Calculations on FrLaMnTe₃ [Cmcm, no. 63] with r²SCAN+rVV10 yield a nearest neighbours (Mn–Te) of 2.71 Å, a nearest neighbours (La–Te) of 3.20 Å and a nearest neighbours (Fr–Te) of 3.90 Å.
Calculations on KLiMnBr₆ [P312, no. 149] with r²SCAN+U+rVV10 yield a nearest neighbours (Mn–Br) of 2.48 Å, a nearest neighbours (Li–Br) of 2.65 Å and a nearest neighbours (K–Br) of 3.21 Å.
With DFT-r2SCAN, we obtain for Ca₂PtSi [Amm2, no. 38] a nearest neighbours (Pt–Si) of 2.36 Å, a nearest neighbours (Ca–Si) of 2.98 Å and a nearest neighbours (Ca–Pt) of 3.01 Å.
Calculations on MgPd₆Au₅ [Cmmm, no. 65] with DFT-r2SCAN yield a nearest neighbours (Mg–Pd) of 2.73 Å and a nearest neighbours (Pd–Au) of 2.74 Å.
With DFT-r2SCAN, we obtain for AlAs3O9 [Cc] a nearest neighbours (As–O) of 1.63 Å and a nearest neighbours (Al–O) of 1.88 Å.
Calculations on Sr₂EuReO₆ [P2₁/c, no. 14] with DFT-r2SCAN yield a nearest neighbours (Re–O) of 1.93 Å, a nearest neighbours (Eu–O) of 2.34 Å and a nearest neighbours (Sr–O) of 2.51 Å.
Calculations on SmMnB₄ [Pbam, no. 55] with DFT-r2SCAN yield a nearest neighbours (B–B) of 1.71 Å, a nearest neighbours (Mn–B) of 2.27 Å and a nearest neighbours (Sm–B) of 2.65 Å.
Calculations on YFeCuSi₂ [I4̄m2, no. 119] with DFT-r2SCAN yield a nearest neighbours (Cu–Si) of 2.35 Å, a nearest neighbours (Fe–Si) of 2.35 Å and a nearest neighbours (Y–Si) of 3.07 Å.